DFT results

compound, space group, functional, result
HgCuSeI, "Pna21, #33", r²SCAN+rVV10, computed E_g 0.81 eV
Rh2HgS4, "Fd-3m, #227", r²SCAN, magnetization M 0.00 μ_B/atom
ice VIII (H2O), I41/amd, rev-vdW-DF2, magnetization M 0.00 μ_B/atom
RbK2Au3Sb2, R-3m, "r²SCAN+rVV10, averaged at 300 K", direction-averaged hole mass 0.44 m_e
AlTlO2, "R-3c, #167", r²SCAN, crystallographic density D_x 7.36 g cm⁻³; E_compound − E_competing phases -12 meV/atom; atomisation energy per atom 5.17 eV/atom
TiRa2O4, "Pna21, #33", r²SCAN, crystallographic density D_x 7.07 g cm⁻³; E_compound − E_competing phases -45 meV/atom; atomisation energy per atom 5.90 eV/atom
Sc2Sr3O5I2, "I4/mmm, #139", r²SCAN, optical dielectric constant calculated with r2SCAN 3.99
ZnPd2Mn, "I4/mmm, #139", r²SCAN, magnetization M 0.00 μ_B/atom
alpha-quartz BeF2, P3121, r²SCAN+rVV10, magnetization M 0.00 μ_B/atom
LiBeB3N4, P63/mmc, r²SCAN+rVV10, crystallographic density D_x 2.12 g cm⁻³; atomisation energy per atom 6.09 eV/atom
D023 MgAg3, I4/mmm, r²SCAN, crystallographic density D_x 8.29 g cm⁻³; E_compound − E_competing phases -11 meV/atom; atomisation energy per atom 2.71 eV/atom; DOS at the Fermi level 0.24 per eV per atom
smirnite (Bi2O5Te), -, DD-r²SCANH with spin-orbit coupling, offset of the lowest direct gap above the band gap computed with DD-r²SCANH 0.00 eV